- V_N defect in the interface region of SiO₂ on GaN(11̄00), 1.8 Å from the interface 2 plane, in GaN, coordinated to 4 Ga: r2SCAN (remark: one site in one model; a metastable level in HSE06; the defect moves or rebonds away from this site; its rebonding leaves an atom further out short of a bond; not converged with the cell's size; a charge may be bound only by the small cell; the same calculation in HSE06 missed its lab check) transition level above valence band of GaN (+3/+2) 1.14 eV
- amorphous In-Ga oxide (In:Ga = 3:1), O atom (bonded to 4 In; 2.77 Å from the defect) (the higher in coupling of 2 such) at an O vacancy holding two H (charge +2; as one H on metal and a hydroxyl; the missing O was bonded to 3 In and 1 Ga; nearest metals In at 2.1 Å, Ga at 2.2 Å, In at 2.2 Å, In at 2.5 Å and In at 3.4 Å): LAK on r2SCAN geometries (remark: such values missed their lab check; a learned potential made the glass) quadrupole coupling C_Q of ¹⁷O 2.27 MHz
- the gas-phase oxidative addition Rh(EtCp)(CO) + H2O → RhH(EtCp)(OH)(CO): PBE0-D3(BJ)//ωB97X-D3(BJ) (remark: the same calculation in ωB97M-V missed its lab check on activation energies) activation enthalpy at 298 K (from separated reactants, singlet path) 11.3 kJ/mol
- monoclinic ZrO2 in P21/c, interstitial C, net spin 0 μB at charge +4 and 1 μB at charge +3, in a metastable form at charge +4: DD-r2SCAN (remark: one charge is never the lowest (negative U); such values missed their lab check) emission width at 0 K (electron capture at charge +4) 0.50 eV